DFT results

Crystal & Space group & Method & High-frequency relative permittivity & Phonon contribution to the static permittivity & Refraction index & Optical birefringence & Below-gap reflectance & Clamped-ion polarisability [Å³ per formula unit] & measured \\
\hline
arsenic pentasulfide (As$_2$S$_5$) & Fdd2 & r²SCAN and r²SCAN+rVV10 & 5.39 & 2.24 & 2.32 & 0.623 & 0.158 & 27.3 & As2S5 (amorphous): refractive index 2.2 (at 633 nm) \\